First-principles data

1. TiN(111), with a full layer of O in the places of the next N, and H on one O in three, band of the antisymmetric Ti-O stretch of OH bonded to three Ti (8 modes per cell), 0.9 nm² cell: r2SCAN+rVV10 (remark: such values missed their lab check in r2SCAN+rVV10; an idealized termination) harmonic vibrational frequency of the band's lowest mode 348 1/cm, harmonic wavenumber of the highest mode in the band 356 1/cm
2. hydroxylated monoclinic HfO₂(1̄11) slab carrying 2.3 bridging and 2.3 terminal OH groups per square nanometer, band of the rock of CH3 bonded to In (the higher in wavenumber of 2 such; 2 modes per cell) at the reacting site after the step O-H* + InMe3 → O-InMe2* + CH4, 1.3 nm² cell: r2SCAN+rVV10 (remark: such values missed their lab check in r2SCAN+rVV10; noisy force constants; the product may have lower forms) harmonic vibrational frequency of the band's lowest mode 716 1/cm, harmonic wavenumber of the highest mode in the band 729 1/cm, harmonic frequency ω seen with the IR field perpendicular to the surface plane 728 1/cm, harmonic vibrational frequency (E ∥ surface) 718 1/cm
3. α-cristobalite SiO₂(101) surface with 4.9 single silanol groups per nm², band of the rock of CH3 bonded to C (mixed with the rock of CH2 bonded to C and N; the 4th highest in wavenumber of 7 such; 3 modes per cell) at the reacting site after the step O-H* + Hf(NEt2)4 → O-Hf(NEt2)3* + HNEt2, 1.6 nm² cell: r2SCAN+rVV10 (remark: such values missed their lab check in r2SCAN+rVV10; the product may have lower forms) harmonic vibrational frequency of the band's lowest mode 772 1/cm, harmonic wavenumber of the highest mode in the band 809 1/cm
4. adsorbate-free Al(111), band of the umbrella of CH3 bonded to C (3 modes per cell) at the reacting site after the step Ru(dmbd)(CO)3 → Ru(dmbd)(CO)2* + CO* (dmbd = 2,3-dimethylbutadiene), 1.1 nm² cell: r2SCAN+rVV10 (remark: such values missed their lab check in r2SCAN+rVV10; the product may have lower forms) harmonic vibrational frequency of the band's lowest mode 1354 1/cm, harmonic wavenumber of the highest mode in the band 1398 1/cm
5. bare bixbyite In2O3(111), band of the In-O stretch of O bonded to In and Mo (2 modes per cell) at the reacting site after the step MoO2Cl2 → MoO2Cl* + Cl*, 1.8 nm² cell: r2SCAN+rVV10 (remark: such values missed their lab check in r2SCAN+rVV10; other bonds also changed, which the equation doesn't show; noisy force constants; the product may have lower forms; less sure, as it couples to atoms that were held) harmonic vibrational frequency of the band's lowest mode 344 1/cm, harmonic wavenumber of the highest mode in the band 366 1/cm, harmonic frequency ω seen with the IR field perpendicular to the surface plane 365 1/cm, harmonic vibrational frequency (E ∥ surface) 345 1/cm
6. α-Al₂O₃(0001) (hydroxylated, bridging OH: 15.3 nm⁻²), band of the O-H stretch of hydrogen-bonded OH bonded to two Al (the lower in wavenumber of 2 such; 2 modes per cell) at the reacting site before the step O-SiMe3* + TiCl4 → O-TiCl3* + SiMe3Cl (earlier: SiMe3(NMe2) binds at O-H and loses NMe2 as HNMe2), 1.4 nm² cell: r2SCAN+rVV10 (remark: such values missed their lab check in r2SCAN+rVV10) harmonic vibrational frequency of the band's lowest mode 3588 1/cm, harmonic wavenumber of the highest mode in the band 3596 1/cm
7. (101̄0)-oriented β-Si₃N₄ with 4.5 NH₂ and 4.5 NH surface species per nm², band of the N-H stretch of NH bonded to two Si (2 modes per cell) at the reacting site after the step N-H* + Hf(NMe2)4 → N-Hf(NMe2)3* + HNMe2, 1.3 nm² cell: r2SCAN+rVV10 (remark: such values missed their lab check in r2SCAN+rVV10; the product may have lower forms) harmonic vibrational frequency of the band's lowest mode 3534 1/cm, harmonic wavenumber of the highest mode in the band 3557 1/cm
8. bare (010) facet of β-phase Ga₂O₃, band of the umbrella of CH3 bonded to N (mixed with the antisymmetric deformation of CH3 bonded to Si; 2 modes per cell) at the reacting site after the step SiMe3(NMe2) → SiMe3* + NMe2*, 1.4 nm² cell: r2SCAN+rVV10 (remark: such values missed their lab check in r2SCAN+rVV10; the product may have lower forms) harmonic vibrational frequency of the band's lowest mode 1445 1/cm, harmonic wavenumber of the highest mode in the band 1463 1/cm